Computed values

compound & case & theory & remark & isotropic ⁷⁷Se hyperfine coupling a [MHz] & axial ⁷⁷Se hyperfine coupling b (A∥ = a + 2b) [MHz] \\
\hline
diamond cubic silicon & (Se$_{Si}$ + Cl$_{i}$) complex, charge 0, spin 1/2, about Cs symmetry, nucleus: Se with 3 Si at 2.41 to 2.47 Å and 1 Cl at 2.69 Å, part of the defect, 2.46 Å from the atom with the most spin & PBEsol on HSE06 geometries & probably depends on the cell's size; sensitive to the k-mesh; the isotropic part lacks core polarization; in a test radical the isotropic part was over 25% off the all-electron value & 284 & 21.1 \\